First-principles data

HfO₂ (amorphous, 6.7 surface F per nm²), surface Hf atom (bonded to 5 O and F, and to O of the adsorbate; 3.3 Å below the adsorbate-free surface's top heavy atom) beside reacted HCOOH (split into CHO2 (on Hf) and H (on O)), coverage 0.84 per nm² | HSE06 ΔSCF on r2SCAN+rVV10 geometries (remark: its lab check passed, but had no case like this; one small patch, and a learned potential made the glass; the surface is metastable, as it has a lower form; other products may be lower; less sure for a transition metal in a compound) | Hf 4f7/2 core-level shift with respect to the substrate line 0.67 eV
MoS₂ (N = 6) in the AbA–CaC–BcB–CaC–AbA–BcB stacking order, sites lettered from the bottom, anions in capitals | r2SCAN+rVV10 (remark: not checked against measurements) | share of the CBM partial charge density in layer 5 from the bottom 0.00 % | share of the CBM partial charge density in layer 6 from the bottom 0.00 %
the aqueous cleavage of the Si-N bond of Si(NH2)3-NH2 (a cluster model of silicon nitride) by NH3, 3 further explicit waters, etchant at 1 mol/L, associative path | PBE0-D3(BJ)/SMD//B3LYP-D4 (remark: this method missed its lab check; in ωB97M-V/SMD it lies below a neighboring minimum, so is no barrier from that side) | TS4 Gibbs energy ΔG referenced to the separate reactants at 25 °C (Si–N bond rupture) 51.1 kJ mol⁻¹
2H-MoSe₂ (space group P63/mmc) with P replacing 1% of the Se atoms (3.2×10²⁰ cm⁻³), bulk layered crystal, periodic array of neutral dopants, at the undoped r2SCAN+rVV10 lattice, no spin-orbit coupling | TASK on r2SCAN+rVV10 geometries (remark: not checked against measurements) | shift of the lowest VBM sublevel (doped − undoped) -0.390 eV | SW of the lowest VBM sublevel 9 % | doping-induced shift of the second-lowest sublevel of the split valence band edge 0.072 eV | Bloch spectral weight of the second level of the split VBM in order of increasing energy 90 %
monoclinic ZrO₂ (P2₁/c), Ge-Si pair (Ge_{Zr}–Si_{Zr}), charge +1, spin 1/2, about C1 symmetry, nucleus: Zr with 7 O at 2.00 to 2.44 Å, 2.12 Å from the atom with the most spin | DD-PBE0 on HSE06 geometries (remark: the isotropic part is numerically unsure by about 3 MHz; the isotropic part lacks core polarization) | ⁹¹Zr isotropic hyperfine coupling constant 11.5 MHz
wet-etch step in which HCl in water breaks the In-O bond of the In₂O₃ cluster model In(OH)F(H₂O)-OIn(OH)₂(H₂O), 3 further explicit waters, etchant at 1 mol/L, its parts already together, a path on which the metal first binds the new group | LC-ωPBE-D3(BJ)/SMD//B3LYP-D4 (remark: this method missed its lab check; includes the metal's uptake of water; the metal may hold too few waters; forms with a further bridge, which can be much lower, were left out) | ΔG of the reactant complex vs. separated reactants (25 °C) -102.6 kJ mol⁻¹ | G_rel of the 1st TS (forming In–Cl bond, 25 °C, zero at separated reactants) -74.7 kJ mol⁻¹ | G_rel of the intermediate after coordination of a new non-water ligand to the metal and before bond cleavage (25 °C, reference: separated reactants) -124.5 kJ mol⁻¹ | Gibbs free energy of TS2 (In–O bond cleavage) relative to the separated reactants at 25 °C -87.9 kJ mol⁻¹ | relative free energy of the product complex (PC) at 25 °C, with the sum of the isolated reactants set to zero -97.4 kJ mol⁻¹
Al₂O₃/GaN(0001), N atom (bonded to 3 Ga at 1.84 to 1.85 Å; 2.1 Å from the defect's centre; 6.1 Å into the GaN from the interface at the N face (000-1) of GaN) at a Ga vacancy (charge -3; 6.1 Å into the GaN from the interface at the Ga face (0001) of GaN) in a stack | PBEsol ΔSCF on HSE06 geometries (remark: atoms' shifts narrowly missed their lab check; one small model of the interface; the glass has partly ordered) | ΔBE(N 1s) vs. the interior average of defect-free GaN -2.25 eV | initial-state N 1s CLS vs. the mean line of the defect-free GaN interior -2.31 eV | screening contribution to the N 1s core-level shift, referenced to the average inside the GaN without the defect 0.06 eV
the gas-phase protolysis MoOCl2I2 + HI → MoOClI3 + HCl | ωB97X-D3(BJ) | reacting Mo-Cl bond length in reactant 1 2.26 Å | BO_Mayer(Mo–Cl) of the reacting bond in reactant 1 1.09 | Hirshfeld partial charge on the Mo atom of the first reactant 0.71 e | length of the reacting H–I bond in the second reactant 1.61 Å | Mayer bond order of the reacting H-I bond in the second reactant 0.99
cubic Ni₃Si (Pm-3m), L12 structure, in tension along [111], other stresses relaxed | r²SCAN (remark: not checked against measurements; in r2SCAN an instability sets in before the peak) | engineering tensile strain at peak stress 20 %
amorphous InGaZnO_x (In/Ga/Zn molar ratio 3/2/1), O atom (bonded to 1 In and 3 Ga; to 1 In and 2 Ga without the defect; 3.23 Å from the defect) at an O vacancy holding two H (charge +2; as one H on metal and a hydroxyl; the missing O was bonded to 2 In and 2 Ga; nearest metals Ga at 1.7 Å, In at 2.3 Å, In at 2.4 Å, Ga at 2.6 Å and In at 3.5 Å) | r²SCAN (remark: such values missed their lab check; a learned potential made the glass; the sign means little, as η is near 1) | ¹⁷O NMR quadrupolar coupling parameter C_Q 1.41 MHz | EFG asymmetry parameter η 0.96
ScAl (Pm-3m), Re migration by the vacancy mechanism, on Al's site, paired with a vacancy of Al | optB86b-vdW on r2SCAN geometries (remark: not checked against measurements) | impurity–vacancy binding energy (positive if attractive) -0.04 eV
α-cristobalite SiO₂(101) with a single-silanol density of 4.9 nm⁻², band of the O-H stretch of hydrogen-bonded OH bonded to Hf and Si (one mode per cell) at the reacting site before the step O-HfCl3* + H2O2 → O-HfCl2(OOH)* + HCl (earlier: HfCl4 binds at O-H and loses Cl as HCl), 1.6 nm² cell | r2SCAN+rVV10 | d_avg of the bonds involved in the stretching mode 0.978 Å | bond-projected interatomic force constant in Cartesian coordinates 42.9 eV/Å² | H···O hydrogen-bond length 2.15 Å
beta-Si₃N₄, Hf-O pair (Hf_{Si}–O_{N}), charge 0, spin 1/2, on the N site with 3 Si at a mean 1.73 Å, about Cs symmetry, nucleus: Si with 4 N at 1.68 to 1.76 Å, 2.95 Å from the atom with the most spin, mean of 2 alike | HSE (remark: this charge is never the stable one; the isotropic part lacks core polarization) | ²⁹Si A-tensor principal component of least magnitude -1.07 MHz | intermediate-magnitude principal value of the ²⁹Si hyperfine tensor -1.50 MHz | ²⁹Si principal hyperfine coupling constant of largest magnitude -11.8 MHz
amorphous InGaZnO_x (In/Ga/Zn molar ratio 2/1/2), O atom (bonded to 1 In, 1 Ga and 2 Zn; 2.93 Å from the defect) at an O vacancy holding one H (charge -1; as H on metal; the missing O was bonded to 1 Ga and 3 Zn; nearest metals Zn at 1.7 Å, Ga at 2.1 Å, Zn at 2.5 Å, Zn at 2.8 Å and In at 2.8 Å) | HSE06 on r2SCAN geometries (remark: such values missed their lab check; a learned potential made the glass; it may ionize in a larger cell; metals trap two of the electrons, and in HSE06 such forms are almost never as stable as charge +1; the sign means little, as η is near 1) | ¹⁷O NMR quadrupolar coupling parameter C_Q 2.55 MHz
otherwise H-covered Ge(001)-2×1, reaction Br* + H* → HBr(g) (recombinative desorption) at neighbouring atoms of two dimers in one row (Ge-Br and Sn-H), 2.56 nm² cell | transition-state theory on RPBE//r2SCAN+rVV10 (remark: r2SCAN+rVV10 missed its lab check on barriers; the saddle may be that of another motion) | log10(k/s⁻¹) at 300 °C 1.8 | log10(k/s⁻¹) at 400 °C 3.6 | log10(k/s⁻¹) at 500 °C 5.0
clean Cu(111), C atom (bonded to 3 H and Si) of intact adsorbed SiMe(NMe2)3, coverage 1.14 per nm² | r2SCAN ΔSCF on r2SCAN+rVV10 geometries (remark: its lab check passed, but had no case like this; the hole is probably overscreened in this small cell) | C 1s binding energy (referenced to the Fermi level, calibrated to one measured line) 284.71 eV